Calculated properties

orthorhombic Ti₂Sr₂O₅ (0 1 1) surface [Imma, No. 74], outermost layer O, subsurface Sr, TiO₂, O, Sr and TiO₂ and, on the other side, outermost layer Ti, subsurface O, Sr, TiO₂, O, Sr and TiO₂ by r2SCAN → avg. surface energy γ_s 1.21 J/m², half the trace of the mean surface stress tensor (tensile positive) -0.1 N/m
tetragonal SnCdAg₂Te₄ (1 1 0) surface [I-42m, No. 121], outermost layer CdSnTe₂, subsurface Ag₂Te₂ and, on the other side, outermost layer Ag₂Te₂, subsurface CdSnTe₂ by r2SCAN+rVV10 → avg. surface energy γ_s 0.47 J/m², half the trace of the mean surface stress tensor (tensile positive) 0.6 N/m
B2 CuSc (1 1 1) surface, outermost layer Sc, subsurface Cu and, on the other side, outermost layer Cu, subsurface Sc by r2SCAN → avg. surface energy γ_s 1.57 J/m², half the trace of the mean surface stress tensor (tensile positive) 1.3 N/m
Ag2HgGeO4 [Fmm2], (111) surface, ending in half a plane of Hg over O by r2SCAN → avg. surface energy γ_s 0.50 J/m², half the trace of the mean surface stress tensor (tensile positive) -1.2 N/m
tetragonal pentatitanium trisilicide (1 0 1) surface [I4/mcm, No. 140], outermost layer Ti, subsurface Si and, on the other side, outermost layer Si, subsurface Ti by r2SCAN → avg. surface energy γ_s 2.31 J/m², half the trace of the mean surface stress tensor (tensile positive) 0.9 N/m
CaCO3 [P321], (10-10) surface, ending in O over CaCO by r2SCAN → avg. surface energy γ_s 0.68 J/m², occupied surface-state level above the bulk VBM 0.62 eV, half the trace of the mean surface stress tensor (tensile positive) 0.0 N/m; vs observed: CaCO3 (R-3c): surface energy 0.23 J/m² (single crystal, solid-vapour)
rhombohedral IrMgSr₃O₆ (01-12) surface [R-3c, No. 167], outermost layer a half-occupied layer of O, subsurface a half-occupied layer of O and SrMg and, on the other side, outermost layer a half-occupied layer of O, subsurface a half-occupied layer of O, Sr, O, Ir, O, Sr, O, O and SrMg by r2SCAN → avg. surface energy γ_s 1.26 J/m², half the trace of the mean surface stress tensor (tensile positive) 0.5 N/m
hexagonal Y₁₀Ge₃Sb₃ (10-11) surface [P-62m, No. 189], outermost layer a half-occupied layer of Y, subsurface Ge and, on the other side, outermost layer a half-occupied layer of Y, subsurface Sb by r2SCAN → avg. surface energy γ_s 1.20 J/m², half the trace of the mean surface stress tensor (tensile positive) 1.1 N/m
CuGeAsTe [R3m], (01-12) surface, ending in CuGe over AsTe and, on the other side, ending in AsTe over CuGe by r2SCAN+rVV10 → avg. surface energy γ_s 0.45 J/m², half the trace of the mean surface stress tensor (tensile positive) 1.9 N/m
cubic Al₁₆Pd₇Zr₆ (1 0 0) surface [Fm-3m, No. 225], outermost layer 4 Al, subsurface Zr and, on the other side, outermost layer 4 Al, subsurface Zr₄Pd₃ by r2SCAN → avg. surface energy γ_s 1.92 J/m², half the trace of the mean surface stress tensor (tensile positive) 0.6 N/m
cubic Cu₄MgY (1 1 0) surface [F-43m, No. 216], outermost layer 2 Cu, subsurface YMgCu₂ and, on the other side, outermost layer YMgCu₂, subsurface 2 Cu by r2SCAN → avg. surface energy γ_s 1.55 J/m², half the trace of the mean surface stress tensor (tensile positive) 0.8 N/m
cubic FeTi (1 1 1) surface [Pm-3m, No. 221], outermost layer Fe, subsurface Ti and, on the other side, outermost layer Ti, subsurface Fe by r2SCAN → avg. surface energy γ_s 3.32 J/m², half the trace of the mean surface stress tensor (tensile positive) 2.3 N/m
monoclinic trititanium pentaoxide (1 0 0) surface [P2/c, No. 13], outermost layer O, subsurface Ti and O and, on the other side, outermost layer O, subsurface O and Ti by r2SCAN+U → avg. surface energy γ_s 1.17 J/m², occupied surface-state level above the bulk VBM 0.16 eV, half the trace of the mean surface stress tensor (tensile positive) -0.6 N/m
hexagonal GaCoHf (10-10) surface [P-62m, No. 189], outermost layer a half-occupied layer of Ga, subsurface GaCoHf and, on the other side, outermost layer a half-occupied layer of Ga, subsurface Co by r2SCAN → avg. surface energy γ_s 2.21 J/m², half the trace of the mean surface stress tensor (tensile positive) 1.6 N/m
tetragonal AlPt₂TiSr (1 0 3) surface [I-4m2, No. 119], outermost layer Ti, subsurface Pt and, on the other side, outermost layer Al, subsurface Pt by r2SCAN → avg. surface energy γ_s 1.22 J/m², half the trace of the mean surface stress tensor (tensile positive) 0.7 N/m
Sc6CoAl2 [P-62m], (0001) surface, ending in Sc3Al2 over Sc3Co and, on the other side, ending in Sc3Co over Sc3Al2 by r2SCAN → avg. surface energy γ_s 1.35 J/m², half the trace of the mean surface stress tensor (tensile positive) 1.4 N/m